First-principles data

crystal & space group & system & functional & remark & result \\
\hline
bare, unpassivated (100) TiN & - & O atom (in CO; bonded to C) of the adsorbed product of the step Ru(dmbd)(CO)3 → Ru(dmbd)(CO)2* + CO* (dmbd = 2,3-dimethylbutadiene), θ = 0.86 nm⁻² & PBEsol ΔSCF on r2SCAN+rVV10 geometries & not checked against measurements; the product may have lower forms & O 1s CLS after adding the surface's pre-adsorption work function (ref. O bonded to C in Ru(dmbd)(CO)3 gas) -3.30 eV \\
clean InAs(001)-β2(2×4) & - & reaction AsH3(g) → AsH2* + H* (dissociative adsorption) at the two atoms of one dimer (bare As and bare As), the dimer is a top one, 2.96 nm² cell & r2SCAN+rVV10 & - & As-As bond length of the newly formed bond in the product 2.44 Å; product-state bond length of the newly formed H–As bond 1.51 Å \\
N in place of O at the 180° domain wall on (100) in polar orthorhombic (Pca21) ZrO2 & - & with the tetragonal pattern kept and the polar layers in register, charge -1, defect at (0.25, 0.75, 0.25) of the non-polar parent's cell, 3-fold O site, one defect per 51 Å² of wall & LDA on r2SCAN+rVV10 geometries & not checked against measurements; uncorrected for its images' field, which can attract the wall & abs(E_domain 1 − E_domain 2) of the defect 0.005 eV \\
rutile titanium dioxide & No. 136 & Vac_O, charge 0, spin 1, about C1 symmetry, nucleus: O with 3 Ti at 1.87 to 2.03 Å, 2.03 Å from the atom with the most spin, the lower in isotropic coupling's size of 2 such & DD-PBE0 on HSE06 geometries & - & ¹⁷O isotropic hyperfine coupling constant 2.54 MHz; ¹⁷O anisotropic hfi parameter (A∥ − a)/2 -1.17 MHz; net spin within the atom's Voronoi cell 0.012 electrons \\
gaseous PMe2(SMe)⁻ & - & doublet, anion of: (methanethiolato)dimethylphosphine & ωB97X-D3(BJ) & the ion is at best metastable & r(P-C) (center to ligand) 1.852 Å; d(P–S) 2.804 Å; C–P–C angle 98 degrees; min ∠C-P-S 87 degrees; max. bond angle C-P-S 91 degrees \\
cubic osmium monosilicide & No. 221 & O_i & DFT-PBEsol & not checked against measurements & formation energy relative to the most stable O site in the extreme Os-rich limit, where a native defect has zero formation energy 1.11 eV; formation energy relative to the most stable O site in the extreme Si-rich limit, where a native defect has zero formation energy 2.89 eV; formation energy above that of the most favorable O site, for chemical potentials at the middle of their allowed range 1.74 eV \\
the gas-phase reaction VEt4 + H2O → VEt3(OH) + C2H6 & - & - & ωB97M-V//PBE0-D3(BJ) & not checked against measurements; the barrier from the reactants' complex may be much higher & enthalpy of activation at 298 K (one step, relative to separated reactants) 34.0 kJ mol⁻¹; apparent Gibbs free energy barrier of the single step at 298 K and 1 bar, relative to infinitely separated reactants 84 kJ mol⁻¹; apparent Gibbs free energy barrier of the single step at 500 K and 1 bar, relative to infinitely separated reactants 117 kJ mol⁻¹; apparent Gibbs free energy barrier of the single step at 700 K and 1 bar, relative to infinitely separated reactants 149 kJ mol⁻¹ \\
amorphous Al2O3 with 7.2 OH per nm² & - & reaction HBpin → B(pin)* + H* (HBpin = pinacolborane), 1.11 nm² cell & r2SCAN+rVV10 & one patch of a glass that a learned potential made; the product is barely a minimum; the slab has a lower form & bond distance of the new B-O bond in the final state 1.40 Å; bond distance of the new H-Al bond in the final state 1.59 Å \\
isolated Rb⁰–Rb⁰ atom pair & - & lowest-lying state found, unrestricted orbitals & scalar-relativistic Hartree-Fock & unlike r2SCAN's & Nα − Nβ at R = 1.1 Å 4 \\
gaseous Mn(MeCp)(CO) & - & name: carbonyl(methylcyclopentadienyl)manganese & ωB97M-V//ωB97X-D3(BJ) & spin-contaminated & anion relaxation energy (E_relaxed − E_neutral geometry) -0.15 eV \\
Al(CH3)3 adsorbed on Al-terminated RuAl(100) precovered with 16.7 F per nm² & - & 1.07 nm² cell & RPBE//rev-vdW-DF2 & the same calculation in rev-vdW-DF2 missed its lab check on clean surfaces; the surface itself rearranges; an adsorbed state may be short-lived & chemisorption or physisorption energy (negative if bound) 0.20 eV \\
gas-phase reaction BCl2(NHtBu) → BCl2(NH2) + Me2C=CH2 & - & - & ωB97M(2)//PBE0-D3(BJ) & not checked against measurements & one-step enthalpy of the transition state relative to the reactants at 298 K 303.3 kJ mol⁻¹ \\
gas-phase dissociative ionization e⁻ + Ru(C4H6) → Ru⁺ + 1,3-C4H6 + 2 e⁻ & - & ligand: butadiene & B2GP-PLYP-D3(BJ)//ωB97X-D3(BJ) & not checked against measurements; an atom's spin-orbit lowering may be too small & thermochemical threshold at 0 K 9.70 eV \\
wurtzite-structure ZnO with 4.17% cation-site occupancy by hafnium and 4.17% charge-compensating metal-site vacancies & - & zero pressure, one Zn44Hf2O48 SQS & DFT-HSE06 & not checked against measurements & static dielectric tensor component ε11 = ε22 at constant strain (3 ∥ c) 8.46; static relative permittivity εr along c at constant strain 10.40 \\
a-SiO2 with an OH site density of 4.1 sites/nm² & - & reaction O-H* + HfI4 → O-HfI3* + HI at a full inhibitor layer of acetic acid (bound by AcOH + OH* → C2H3O2* + H2O; 3.4 per nm²), 1.45 nm² supercell, gas pressure 10 Pa & transition-state theory on rev-vdW-DF2//r2SCAN+rVV10 & not checked against measurements; one patch of a glass that a learned potential made; the slab has a lower form; with estimated vibrations & activation energy from the local Arrhenius slope for gaseous product desorption at 250 °C 0.28 eV; log10(k_des/s⁻¹) of the gaseous product at 250 °C 12.5 \\
gas-phase ion-pair formation e⁻ + Ni(CO)2(CNMe) → Ni(CO)(CNMe)⁻ + CO⁺ + e⁻ & - & CNMe: methyl isocyanide & ωB97M-V//ωB97X-D3(BJ) & not checked against measurements; the double hybrid and the other functionals disagree & thermochemical threshold at 0 K 15.16 eV \\
F–Ge pair (neutral atoms, isolated) & - & head-on approach along the lowest potential curve found, at the stated c.m. energy & scalar-relativistic PBE0 & not checked against measurements & turning-point distance for a collision energy of 1 eV 1.307 Å; turning-point distance for a collision energy of 3 eV 1.266 Å; turning-point distance for a collision energy of 10 eV 1.170 Å; turning-point distance for a collision energy of 30 eV 1.029 Å; turning-point distance for a collision energy of 100 eV 0.830 Å; turning-point distance for a collision energy of 300 eV 0.615 Å \\
wurtzite AlN with compensating vacancies on 2.08% of the cation sites and compensating vacancies on 2.08% of the N sites & - & stress-free, Al47N47 cell & DFT-HSE06 & - & lattice constant a 3.117 Å; c lattice parameter 4.974 Å \\
Ru(EtCp)(dmpd) adsorbed on Ru(0001) precovered with 1.3 dmpd per nm² & - & 1.59 nm² cell, dmpd: 2,4-dimethylpentadienyl & RPBE//rev-vdW-DF2 & the same calculation in rev-vdW-DF2 missed its lab check on clean surfaces & chemisorption or physisorption energy (negative if bound) 0.93 eV \\
oxygen vacancy near the Al2O3/GaN(0001) interface & - & a-Al2O3 on Ga-face GaN(0001), interface 1, 1.1 Å into the a-Al2O3, 2 Al + 1 Ga neighbours & TASK & one site in one model; includes a wider rearrangement of the stack; a lower structure may be missing; the same calculation in HSE06 missed its lab check & thermodynamic charge transition level ε(+2/0) referenced to the GaN valence band maximum 1.77 eV \\
gaseous SiH3OO⁻ & - & singlet, rearranged, anion of: silylperoxyl radical & ωB97X-D3(BJ) & - & lowest net atomic charge on O from Hirshfeld population analysis -0.35 e; maximum O partial atomic charge (Hirshfeld) -0.33 e \\
pristine W(110) & - & reaction HfCl4 → HfCl3* + Cl* at a full inhibitor layer of hexanethiol (bound by HexSH → C6H13S* + ½ H2; 6.1 per nm²), 1.48 nm² supercell, gas pressure 10 Pa & transition-state theory on rev-vdW-DF2//r2SCAN+rVV10 & not checked against measurements; a higher saddle may lie on the way; from a constrained structure, not a true saddle; the inhibitors move aside, over an unknown barrier; the product can fall back, so it assumes a further step that takes 1 s; the top may be a constrained point on the way into the layer; with estimated vibrations & log10(net TOF / s⁻¹) at 150 °C, without competing reactions -31.9; log10(net TOF / s⁻¹) at 250 °C, without competing reactions -28.4; log10(net TOF / s⁻¹) at 350 °C, without competing reactions -26.1 \\
Si(111) covered by 1 ML H (one per top Si atom) & - & etch step (*Si)3SiH + F2(g) → (*Si)3SiF + HF(g) (F2 replacing H), 1.15 nm² slab cell & r2SCAN+rVV10 & this method missed its lab check on barriers; a lower path may exist; no saddle was found & activation energy from the initial state 0.00 eV; maximum energy climb along the path through desorption, from any state to a later one 0.14 eV \\
wurtzite AlN with 12.5% In and 12.5% Gd on the cation sublattice & - & zero pressure, one Al36In6Gd6N48 SQS & r2SCAN+rVV10 & - & V/N_cation 23.57 Å^3; c/a axial ratio 1.591; average internal parameter u 0.3837 \\
CH2CN/Mo(110) adsorption system & - & - & rev-vdW-DF2 & - & shortest interfacial C–Mo bond, adsorbate C to surface Mo 2.17 Å; shortest interfacial N–Mo bond, adsorbate N to surface Mo 2.06 Å; longest C–H bond in the adsorbed species 1.10 Å; intramolecular C–C bond length of the adsorbed species 1.44 Å; C–N bond length in the adsorbate 1.39 Å \\
wurtzite AlN with Zn on 25% of the cation sites and Ge on 25% of the cation sites & - & stress-free, one quasi-random Al24Zn12Ge12N48 cell & DFT-HSE06 & - & longitudinal acoustic velocity along c (open circuit) 9.05 km s⁻¹ \\
cation-terminated In0.5Ga0.5As(001) capped with Al2O3 & - & O atom (bonded to 3 Al at 1.78 to 1.83 Å; 2.5 Å from the defect's centre; 2.5 Å into the amorphous Al2O3 from the interface) at an O vacancy (charge 0; 3.3 Å into the amorphous Al2O3 from the interface) in a stack & PBEsol ΔSCF on HSE06 geometries & atoms' shifts narrowly missed their lab check; one small model of the interface; the alloy is an ordered stand-in & core-level shift (CLS) of O 1s from its mean binding energy inside the pristine (defect-free) amorphous Al2O3 0.19 eV; O 1s ΔBE (initial-state part, ref. mean BE inside a-Al2O3 without the defect) 0.52 eV; core-hole screening part of the oxygen 1s XPS peak shift from the mean position inside the defect-free amorphous Al2O3 layer -0.33 eV \\
amorphous phase of In-Ga-Zn-O with 2:1:3 cation stoichiometry & - & Zn atom (neighbours O at 1.92, 1.98, 2.01 and 2.04 Å; H at 1.70 Å; nearest metal Ga at 3.03 Å; 1.7 Å from the defect) at interstitial H (charge 0; as H on metal; nearest metals Zn at 1.7 Å, In at 2.0 Å, Zn at 2.8 Å, Zn at 2.9 Å and Zn at 3.0 Å) & LAK on r2SCAN geometries & a learned potential made the glass; the structure isn't a minimum in HSE06; the isotropic part lacks core polarization; this form is never the stable one in HSE06 & ⁶⁷Zn isotropic hyperfine parameter A_iso -58.8 MHz; smallest-magnitude principal value of the ⁶⁷Zn hyperfine tensor -39.6 MHz; ⁶⁷Zn hyperfine tensor eigenvalue of second-largest magnitude -61.4 MHz; largest-magnitude principal value of the ⁶⁷Zn hyperfine tensor -75.3 MHz \\
the gas-phase dissociation Rh(MeCp)(CO)⁻ → Rh(CO)⁻ + MeCp & - & - & ωB97M-V//ωB97X-D3(BJ) & not checked against measurements & energy change on dissociation at 0 K 3.34 eV \\
amorphous Si3N4 with 4.3 NH2 and 4.3 NH per nm² & - & dicarbonyl(cyclopentadienyl)(ethyl)ruthenium adsorbed on a full inhibitor layer of acetylacetone (enol) (bound by Hacac + NH2* → C5H7O2* + NH3; 3.4 per nm²), 1.16 nm² cell, gas at 10 Pa & transition-state theory on rev-vdW-DF2//r2SCAN+rVV10 & not checked against measurements; one patch of a glass that a learned potential made; the slab has a lower form; with estimated vibrations & log10(equilibrium coverage) of the molecularly adsorbed species at 250 °C, as a fraction of sites and with reactions neglected -9.2 \\
cubic tantalum carbide & No. 225 & vacancy-mediated migration of Cu, replacing tantalum, with a tantalum-site vacancy as its partner & PBEsol on r2SCAN geometries & the same calculation in r2SCAN missed its lab check & activation energy of diffusion at a fixed vacancy concentration 4.40 eV \\
zinc oxide & - & Li_Zn–Vac_Zn complex, charge -2, spin 1/2, about C1 symmetry, nucleus: Zn with 4 O at 1.93 to 1.98 Å, 1.97 Å from the atom with the most spin & DFT-HSE06 & the isotropic part lacks core polarization & isotropic hyperfine coupling constant of ⁶⁷Zn -20.3 MHz; axial hyperfine parameter b(⁶⁷Zn) (where A∥ = a + 2b) 2.10 MHz \\